DFT results

Ba-Sr-Pd-Ag compound Ba3SrPd4Ag2 (C2, #5) by r2SCAN → average distance from Sr to its 15 nearest neighbors 3.555 Å, average distance from Ba to its 15 nearest neighbors 3.567 Å